First-principles data

Formula  Symmetry  Theory  Conduction-band effective mass [m0]
Na<sub>2</sub>LiInBr<sub>4</sub>  Cmcm, #63  r2SCAN+rVV10  1.20